Computed values

| Crystal | Space group | System | Theory | Remark | Work function [eV] |
|---|---|---|---|---|---|
| Li2PtAl | F-43m | (110)-oriented surface, t_film = 12.7 Å | GGA-PBEsol | - | 3.9 |
| La6IrCo | R-3 | (10-10)-oriented surface, t_film = 7.8 Å | GGA-PBEsol | - | 2.8 |
| ZrRh3Ge2 | P63/mmc | (10-10)-oriented surface, t_film = 7.3 Å | GGA-PBEsol | - | 4.7 |
| Ru6Al5P | Immm | (001)-oriented surface, t_film = 6.3 Å | GGA-PBEsol | - | 4.8 |
| YV2Al4 | I4/mmm | (101) surface, 12.3 Å film | SOGGA | - | 4.5 |
| Ru2PtAl3 | - | film, in (101) orientation,, ~11 Å slab cut parallel to {310} of the cubic parent structure, with Si occupying the outermost Al sites | HSE | - | 4.3 |
| Ce2Pd2In | P4/mbm | (100) surface, 3.8 Å film | PBEsol+SOC | - | 2.7 |
| manganese monoselenide (MnSe) | P63mc | (10-10)-oriented surface, t_film = 10.8 Å | GGA-PBEsol | not the ground state | 4.7 |
| Ti4SiC2Sb | P-6m2 | (11-20)-oriented surface, t_film = 7.8 Å | optPBE-vdW | - | 4.0 |
| Co2PtNi3 | Amm2 | (010)-oriented surface, t_film = 3.9 Å | PBEsol+SOC | - | 4.8 |
| Ti2CoIn | C2/m | (100) surface, 12.3 Å film | r2SCAN+rVV10 | - | 3.0 |
| BaMg2AuAg | I4mm | (100) surface, 6.7 Å film | DFT-LDA | - | 2.8 |
| cobalt monogermanide (CoGe) | Pnma | (001)-oriented surface, t_film = 6.0 Å | optB86b-vdW | - | 4.8 |
| Ta4Au | - | film, in (001) orientation,, film thickness ~11 Å, {110}-oriented with respect to the parent cubic axes | BLYP | - | 4.4 |
| Zr2AuGe2 | P4/mbm | (100)-oriented surface, t_film = 10.2 Å | GGA-PBEsol | - | 3.6 |
| Y3RhPd2InSn2 | Amm2 | (010)-oriented surface, t_film = 6.6 Å | SOGGA | - | 3.4 |
| CaAuIn2 | Cmcm | (010) surface, 10.8 Å film | HSE | - | 3.2 |
| ZrBi | P4/nmm | (001)-oriented surface, t_film = 12.6 Å | SG4 | - | 4.3 |
| Ti6Bi2N | P-3m1 | (0001)-oriented surface, t_film = 9.6 Å | vdW-DF2 | - | 4.2 |
| Ba2PtSi | R3m | (11-20)-oriented surface, t_film = 6.5 Å | r2SCAN+SOC | - | 2.5 |
| CaZn3Al | I4mm | (100)-oriented surface, t_film = 4.2 Å | r²SCAN | - | 3.5 |
| Ti2V2GaS8 | Imm2 | (110) surface, 9.7 Å film | GGA-PBEsol | - | 5.2 |
| Al2Cu | P21/m | (010)-oriented surface, t_film = 9.7 Å | r2SCAN+D4 | - | 4.4 |
| TaNb4CN4 | I4mm | (110)-oriented surface, t_film = 8.8 Å | HSE | - | 3.0 |